Computed values

With r²SCAN, we obtain for Chevrel-phase BiMo6Se8 a Drude plasma energy ħΩ_p of 1.42 eV, a r.m.s. Fermi speed of 1.84 ×10⁵ m/s, a ρ·λ of 47.0 ×10⁻¹⁶ Ω m², a smallest intraband plasma frequency of 1.23 eV, a maximum plasma frequency of 1.74 eV and a resistivity scaling figure of merit ρλ for the best axis of 30.9 ×10⁻¹⁶ Ω m².
With r²SCAN, we obtain for LaRh2O5 (space group Pnma) a Drude plasma energy ħΩ_p of 0.87 eV, a r.m.s. Fermi speed of 1.24 ×10⁵ m/s, a ρ·λ of 86.1 ×10⁻¹⁶ Ω m², a smallest intraband plasma frequency of 0.59 eV, a maximum plasma frequency of 1.06 eV and a resistivity scaling figure of merit ρλ for the best axis of 62.5 ×10⁻¹⁶ Ω m².
Calculations on Ni2RuInB (space group P4/mmm) with r²SCAN yield a Drude plasma energy ħΩ_p of 2.35 eV, a r.m.s. Fermi speed of 3.69 ×10⁵ m/s, a ρ·λ of 34.4 ×10⁻¹⁶ Ω m², a smallest intraband plasma frequency of 2.21 eV, a maximum plasma frequency of 2.41 eV and a resistivity scaling figure of merit ρλ for the best axis of 33.5 ×10⁻¹⁶ Ω m².
With r²SCAN, we obtain for Mg2GaSn (space group P4/mmm) a Drude plasma energy ħΩ_p of 8.63 eV, a r.m.s. Fermi speed of 13.2 ×10⁵ m/s, a ρ·λ of 9.12 ×10⁻¹⁶ Ω m², a smallest intraband plasma frequency of 8.40 eV, a maximum plasma frequency of 8.73 eV and a resistivity scaling figure of merit ρλ for the best axis of 9.05 ×10⁻¹⁶ Ω m².
Calculations on Pt2TiSi (space group Cmcm) with r²SCAN yield a Drude plasma energy ħΩ_p of 3.30 eV, a r.m.s. Fermi speed of 3.55 ×10⁵ m/s, a ρ·λ of 17.4 ×10⁻¹⁶ Ω m², a smallest intraband plasma frequency of 2.49 eV, a maximum plasma frequency of 3.98 eV and a resistivity scaling figure of merit ρλ for the best axis of 11.8 ×10⁻¹⁶ Ω m².
With r2SCAN+rVV10, we obtain for Ta2NiSe7 (space group C2/m) a Drude plasma energy ħΩ_p of 1.08 eV, a r.m.s. Fermi speed of 2.90 ×10⁵ m/s, a ρ·λ of 131 ×10⁻¹⁶ Ω m², a smallest intraband plasma frequency of 0.63 eV, a maximum plasma frequency of 1.54 eV and a resistivity scaling figure of merit ρλ for the best axis of 71.1 ×10⁻¹⁶ Ω m².
With r2SCAN+rVV10, we obtain for CeSiI (space group P-3m1) a Drude plasma energy ħΩ_p of 2.56 eV, a r.m.s. Fermi speed of 4.36 ×10⁵ m/s, a ρ·λ of 35.3 ×10⁻¹⁶ Ω m², a smallest intraband plasma frequency of 0.28 eV, a maximum plasma frequency of 3.13 eV and a resistivity scaling figure of merit ρλ for the best axis of 23.7 ×10⁻¹⁶ Ω m².
With r²SCAN, we obtain for Ca2Pt5Au5 (space group Pmmm) a Drude plasma energy ħΩ_p of 4.29 eV, a r.m.s. Fermi speed of 6.21 ×10⁵ m/s, a ρ·λ of 17.7 ×10⁻¹⁶ Ω m², a smallest intraband plasma frequency of 3.65 eV, a maximum plasma frequency of 5.01 eV and a resistivity scaling figure of merit ρλ for the best axis of 14.5 ×10⁻¹⁶ Ω m².
With r²SCAN, we obtain for ScMgAl2 (space group P4/mmm) a Drude plasma energy ħΩ_p of 5.06 eV, a r.m.s. Fermi speed of 7.82 ×10⁵ m/s, a ρ·λ of 15.9 ×10⁻¹⁶ Ω m², a smallest intraband plasma frequency of 5.01 eV, a maximum plasma frequency of 5.16 eV and a resistivity scaling figure of merit ρλ for the best axis of 14.8 ×10⁻¹⁶ Ω m².
With r2SCAN+rVV10, we obtain for La10Bi3Te3 (space group P-62m) a Drude plasma energy ħΩ_p of 2.62 eV, a r.m.s. Fermi speed of 3.66 ×10⁵ m/s, a ρ·λ of 29.1 ×10⁻¹⁶ Ω m², a smallest intraband plasma frequency of 2.07 eV, a maximum plasma frequency of 3.47 eV and a resistivity scaling figure of merit ρλ for the best axis of 18.5 ×10⁻¹⁶ Ω m².
Calculations on Ti3Rh5 (space group Pbam) with r²SCAN yield a Drude plasma energy ħΩ_p of 3.07 eV, a r.m.s. Fermi speed of 3.21 ×10⁵ m/s, a ρ·λ of 18.9 ×10⁻¹⁶ Ω m², a smallest intraband plasma frequency of 2.91 eV, a maximum plasma frequency of 3.29 eV and a resistivity scaling figure of merit ρλ for the best axis of 16.3 ×10⁻¹⁶ Ω m².
Calculations on iridium monoboride (space group Cmcm) with r²SCAN yield a Drude plasma energy ħΩ_p of 3.64 eV, a r.m.s. Fermi speed of 7.37 ×10⁵ m/s, a ρ·λ of 29.4 ×10⁻¹⁶ Ω m², a smallest intraband plasma frequency of 2.81 eV, a maximum plasma frequency of 4.25 eV and a resistivity scaling figure of merit ρλ for the best axis of 22.0 ×10⁻¹⁶ Ω m².
With r²SCAN, we obtain for Pd5Al2 (space group Ibam) a Drude plasma energy ħΩ_p of 4.56 eV, a r.m.s. Fermi speed of 6.13 ×10⁵ m/s, a ρ·λ of 15.3 ×10⁻¹⁶ Ω m², a smallest intraband plasma frequency of 4.28 eV, a maximum plasma frequency of 4.73 eV and a resistivity scaling figure of merit ρλ for the best axis of 14.2 ×10⁻¹⁶ Ω m².
With r2SCAN+rVV10, we obtain for Ba3CuAg (space group C2/m) a Drude plasma energy ħΩ_p of 1.89 eV, a r.m.s. Fermi speed of 2.71 ×10⁵ m/s, a ρ·λ of 40.6 ×10⁻¹⁶ Ω m², a smallest intraband plasma frequency of 1.50 eV, a maximum plasma frequency of 2.16 eV and a resistivity scaling figure of merit ρλ for the best axis of 32.5 ×10⁻¹⁶ Ω m².
With r²SCAN, we obtain for Hf3Zr3AlSb2 (space group P-62m) a Drude plasma energy ħΩ_p of 1.86 eV, a r.m.s. Fermi speed of 3.00 ×10⁵ m/s, a ρ·λ of 44.4 ×10⁻¹⁶ Ω m², a smallest intraband plasma frequency of 1.28 eV, a maximum plasma frequency of 2.67 eV and a resistivity scaling figure of merit ρλ for the best axis of 22.5 ×10⁻¹⁶ Ω m².
Calculations on HfZr2Co (space group Pnma) with r²SCAN yield a Drude plasma energy ħΩ_p of 2.05 eV, a r.m.s. Fermi speed of 1.64 ×10⁵ m/s, a ρ·λ of 20.4 ×10⁻¹⁶ Ω m², a smallest intraband plasma frequency of 1.94 eV, a maximum plasma frequency of 2.14 eV and a resistivity scaling figure of merit ρλ for the best axis of 19.7 ×10⁻¹⁶ Ω m².
Calculations on AgCu2SnF8 (space group C2/m) with r2SCAN+U yield a Drude plasma energy ħΩ_p of 0.68 eV, a r.m.s. Fermi speed of 0.68 ×10⁵ m/s, a ρ·λ of 77.5 ×10⁻¹⁶ Ω m², a smallest intraband plasma frequency of 0.39 eV, a maximum plasma frequency of 0.89 eV and a resistivity scaling figure of merit ρλ for the best axis of 48.3 ×10⁻¹⁶ Ω m².
Calculations on Sc4Pd2In5 (space group P2/m) with r²SCAN yield a Drude plasma energy ħΩ_p of 3.76 eV, a r.m.s. Fermi speed of 4.33 ×10⁵ m/s, a ρ·λ of 17.2 ×10⁻¹⁶ Ω m², a smallest intraband plasma frequency of 2.65 eV, a maximum plasma frequency of 4.96 eV and a resistivity scaling figure of merit ρλ for the best axis of 10.6 ×10⁻¹⁶ Ω m².
Calculations on YRh4In3 (space group R-3m) with r²SCAN yield a Drude plasma energy ħΩ_p of 3.49 eV, a r.m.s. Fermi speed of 4.41 ×10⁵ m/s, a ρ·λ of 21.2 ×10⁻¹⁶ Ω m², a smallest intraband plasma frequency of 2.54 eV, a maximum plasma frequency of 3.88 eV and a resistivity scaling figure of merit ρλ for the best axis of 17.6 ×10⁻¹⁶ Ω m².
Calculations on Sr3Re2O9 (space group R-3m) with r²SCAN yield a Drude plasma energy ħΩ_p of 2.39 eV, a r.m.s. Fermi speed of 2.92 ×10⁵ m/s, a ρ·λ of 25.6 ×10⁻¹⁶ Ω m², a smallest intraband plasma frequency of 0.84 eV, a maximum plasma frequency of 2.87 eV and a resistivity scaling figure of merit ρλ for the best axis of 17.9 ×10⁻¹⁶ Ω m².
Calculations on hcp europium with r²SCAN yield a Drude plasma energy ħΩ_p of 1.63 eV, a r.m.s. Fermi speed of 1.78 ×10⁵ m/s, a ρ·λ of 38.4 ×10⁻¹⁶ Ω m², a smallest intraband plasma frequency of 1.29 eV, a maximum plasma frequency of 1.78 eV and a resistivity scaling figure of merit ρλ for the best axis of 35.4 ×10⁻¹⁶ Ω m².
Calculations on Ni8ZnP2 (space group P-1) with r²SCAN yield a Drude plasma energy ħΩ_p of 3.29 eV, a r.m.s. Fermi speed of 2.67 ×10⁵ m/s, a ρ·λ of 12.8 ×10⁻¹⁶ Ω m², a smallest intraband plasma frequency of 2.69 eV, a maximum plasma frequency of 3.92 eV and a resistivity scaling figure of merit ρλ for the best axis of 9.42 ×10⁻¹⁶ Ω m².
With r²SCAN, we obtain for La2CuGa (space group P4/mmm) a Drude plasma energy ħΩ_p of 4.12 eV, a r.m.s. Fermi speed of 4.67 ×10⁵ m/s, a ρ·λ of 15.8 ×10⁻¹⁶ Ω m², a smallest intraband plasma frequency of 3.94 eV, a maximum plasma frequency of 4.21 eV and a resistivity scaling figure of merit ρλ for the best axis of 14.6 ×10⁻¹⁶ Ω m².
With r²SCAN, we obtain for Ti5Ni2Ge (space group I4/mcm) a Drude plasma energy ħΩ_p of 2.12 eV, a r.m.s. Fermi speed of 1.69 ×10⁵ m/s, a ρ·λ of 20.1 ×10⁻¹⁶ Ω m², a smallest intraband plasma frequency of 1.78 eV, a maximum plasma frequency of 2.27 eV and a resistivity scaling figure of merit ρλ for the best axis of 17.6 ×10⁻¹⁶ Ω m².
With r²SCAN, we obtain for AuSc6Se3S2 (space group C2/m) a Drude plasma energy ħΩ_p of 2.35 eV, a r.m.s. Fermi speed of 3.14 ×10⁵ m/s, a ρ·λ of 30.3 ×10⁻¹⁶ Ω m², a smallest intraband plasma frequency of 2.10 eV, a maximum plasma frequency of 2.49 eV and a resistivity scaling figure of merit ρλ for the best axis of 28.1 ×10⁻¹⁶ Ω m².
With r²SCAN, we obtain for V3CoRh2 (space group Cmmm) a Drude plasma energy ħΩ_p of 3.95 eV, a r.m.s. Fermi speed of 3.04 ×10⁵ m/s, a ρ·λ of 10.6 ×10⁻¹⁶ Ω m², a smallest intraband plasma frequency of 3.12 eV, a maximum plasma frequency of 4.61 eV and a resistivity scaling figure of merit ρλ for the best axis of 7.53 ×10⁻¹⁶ Ω m².
With r²SCAN, we obtain for Ho4Ni13C4 (space group Cmmm) a Drude plasma energy ħΩ_p of 2.05 eV, a r.m.s. Fermi speed of 2.02 ×10⁵ m/s, a ρ·λ of 26.4 ×10⁻¹⁶ Ω m², a smallest intraband plasma frequency of 1.83 eV, a maximum plasma frequency of 2.15 eV and a resistivity scaling figure of merit ρλ for the best axis of 24.2 ×10⁻¹⁶ Ω m².
Calculations on Cr2Ni6Ru (space group C2/m) with r²SCAN yield a Drude plasma energy ħΩ_p of 2.20 eV, a r.m.s. Fermi speed of 1.42 ×10⁵ m/s, a ρ·λ of 16.1 ×10⁻¹⁶ Ω m², a smallest intraband plasma frequency of 1.94 eV, a maximum plasma frequency of 2.51 eV and a resistivity scaling figure of merit ρλ for the best axis of 12.8 ×10⁻¹⁶ Ω m².
Calculations on LaMg5Sb4 (space group P-3m1) with r2SCAN+rVV10 yield a Drude plasma energy ħΩ_p of 2.56 eV, a r.m.s. Fermi speed of 5.20 ×10⁵ m/s, a ρ·λ of 40.5 ×10⁻¹⁶ Ω m², a smallest intraband plasma frequency of 0.81 eV, a maximum plasma frequency of 3.08 eV and a resistivity scaling figure of merit ρλ for the best axis of 28.3 ×10⁻¹⁶ Ω m².
Calculations on ordered HfTa0.5Nb0.5Ge (space group Immm) with r²SCAN yield a Drude plasma energy ħΩ_p of 4.43 eV, a r.m.s. Fermi speed of 6.21 ×10⁵ m/s, a ρ·λ of 16.4 ×10⁻¹⁶ Ω m², a smallest intraband plasma frequency of 3.85 eV, a maximum plasma frequency of 4.76 eV and a resistivity scaling figure of merit ρλ for the best axis of 15.0 ×10⁻¹⁶ Ω m².
With r2SCAN+rVV10, we obtain for Sr2LaIr (space group Amm2) a Drude plasma energy ħΩ_p of 2.36 eV, a r.m.s. Fermi speed of 3.96 ×10⁵ m/s, a ρ·λ of 37.4 ×10⁻¹⁶ Ω m², a smallest intraband plasma frequency of 1.72 eV, a maximum plasma frequency of 2.74 eV and a resistivity scaling figure of merit ρλ for the best axis of 28.5 ×10⁻¹⁶ Ω m².
Calculations on LaMg5Rh6 (space group Cmmm) with r²SCAN yield a Drude plasma energy ħΩ_p of 4.32 eV, a r.m.s. Fermi speed of 5.09 ×10⁵ m/s, a ρ·λ of 13.8 ×10⁻¹⁶ Ω m², a smallest intraband plasma frequency of 4.23 eV, a maximum plasma frequency of 4.49 eV and a resistivity scaling figure of merit ρλ for the best axis of 12.4 ×10⁻¹⁶ Ω m².